Simulation summary

harmonic transition-state theory on rev-vdW-DF2 predicts that the reaction SiIN(C(CH3)(NCH(CH3)2))(CH(CH3)2)* → SiN(C(CH3)(NCH(CH3)2))(CH(CH3)2)* + I* at the Ni/Si-terminated NiSi(010) surface, with lattice constants b < a < c (remark: this method missed its lab check on barriers; the surface itself rearranges) has a log10 of the backward rate constant in s⁻¹ (300 °C, per site at unit coverages) of 6.1.

ωB97M-V/C-PCM//B3LYP-D4 predicts that the aqueous cleavage of the Si-O bond of Si(OH)2-O in the ring Si(OH)2O(SiH2O) (a cluster model of strained SiO2) by HF2⁻ with NH4⁺ (3 additional explicit water molecules, 1 M preassociated etchant, associative pathway) (remark: this method missed its lab check) has a Gibbs energy barrier at 25 °C (largest rise from the reactants or any minimum reached first) of 26.2 kJ/mol and a log10 of the Eyring rate per bond in s⁻¹ (25 °C, 1 mol/L of preassociated etchant) of 8.2.

GGA-PBEsol gives rock-salt Al0.75Sc0.25N co-doped with 2.08 at.% Mg and 2.08 at.% Zr (cation basis) (unstressed, disorder represented by a single Al34Sc12ZrMgN48 quasirandom cell) (remark: not checked against measurements) a lattice constant a of 4.192 Å.

rev-vdW-DF2 predicts that the surface reaction CHCNH_ads → CHCN_ads + H_ads on CoSi2(110), Co/Si termination has a N-H distance in the transition state (breaking bond) of 1.45 Å, a magnitude of the transition state's imaginary frequency (rigid slab) of 1159 cm-1, a net Bader charge on the adsorbate in the transition state of -1.77 e and a zero-point correction to the forward barrier of -0.21 eV.

B3LYP-D4/C-PCM gives the first intermediate in the aqueous cleavage of the Si-Si bond of SiH(OH)2-SiH3 (a cluster model of silicon) by F⁻ with NH4⁺ (3 further explicit waters, etchant at 1 mol/L, its parts already together, associative path; at this point: adduct) a Si-Si distance (bond to the leaving group) of 2.360 Å, a Si-F distance (new bond) of 1.855 Å and an angle between the new bond and the bond to the leaving group of 84 degrees.

harmonic transition-state theory on rev-vdW-DF2 predicts that the loss of the CH3NC(CH3)NCH2 ligand from Ni(CH3NC(CH3)NCH2)* to give Ni* + CH3NC(CH3)NCH2* on the Al termination of Ni2Al3(10-11) (remark: this method missed its lab check on barriers; the saddle has no imaginary mode on a rigid slab; a lower minimum than the products' lies just after the saddle) has a log10 of the backward rate constant in s⁻¹ (300 °C, per site at unit coverages) of 4.9.

binary-encounter-Bethe (BEB) theory on G0W0 levels//ωB97X-D3(BJ) predicts that gaseous SeO2 (name: selenium dioxide) (remark: not checked against measurements) has a total electron-impact ionization cross section at 12 eV of 0.00877 Å², a total electron-impact ionization cross section at 15 eV of 0.497 Å², a total electron-impact ionization cross section at 20 eV of 1.81 Å², a total electron-impact ionization cross section at 30 eV of 3.83 Å², a total electron-impact ionization cross section at 50 eV of 5.74 Å² and a total electron-impact ionization cross section at 70 eV of 6.34 Å².

r2SCAN ΔSCF predicts that an O atom (neighbours Ga at 1.87 Å (which has 4 O), Zn at 1.97 Å (4 O), Zn at 2.08 Å (4 O), Ga at 2.10 Å (5 O); 2.49 Å from the defect) at interstitial H (charge -1; as H on metal; nearest metals Ga at 1.7 Å, Zn at 1.8 Å, Ga at 2.8 Å, Ga at 3.0 Å and Ga at 3.1 Å) in amorphous In-Ga-Zn oxide (In:Ga:Zn = 1:4:1) (remark: not checked against measurements; a learned potential made the glass; usually not the lowest form at this charge; without the cell's charged background, about 0.2 eV higher per unit of positive charge) has a core-level O 1s binding-energy shift (relative to its element's mean in the defect-free film) of -0.19 eV.